Simulation summary

Cu at a Ru site of the [1-10] Σ9 (221) symmetric tilt grain boundary in RuAl with the CsCl structure, solute concentration at the boundary of 1 atom/0.80 nm² by GGA-PBEsol (remark: not checked against measurements) => energy of the solute at its most stable segregation site minus that on a substitutional site in bulk RuAl -0.17 eV
Cl substituting for Al at the coincidence interface of RuAl(110) with N-terminated TiN(111), one solute atom per 1.64 nm², matched at 13:21 surface cells, rotated by 11.3°, TiN strained by 1.7% and -1.2% by r²SCAN (remark: not checked against measurements; an idealized interface, with no sites tried inside the TiN) => energy of the solute at its most stable segregation site minus that on a substitutional site in bulk RuAl -1.31 eV
Ru substituting for Al at the coincidence interface of RuAl(110) with Ta-terminated WC-type TaN(0001), TaN strained 1.6% and -0.5% to fit a 6:10 surface-cell match at 24.7°, antisite density one per 1.51 nm² by GGA-PBEsol (remark: not checked against measurements; an idealized interface, with no sites tried inside the TaN) => energy of the solute at its most stable segregation site minus that on a substitutional site in bulk RuAl -1.07 eV
Si substituting for Ru at the coincidence interface of RuAl(110) with Si-terminated 3C-SiC(111), one impurity atom per 1.64 nm², near-coincidence match of 13:20 surface cells, in-plane rotation 16.1°, misfit accommodated by straining SiC 0.8% and -1.3% by r²SCAN (remark: not checked against measurements; an idealized interface, with no sites tried inside the SiC; the host has moments that may be an artifact) => energy of the solute at its most stable segregation site minus that on a substitutional site in bulk RuAl -0.76 eV